Computed values

DFT-PBEsol predicts that Al2CTe [P-4m2] has a bulk modulus B of 93 GPa.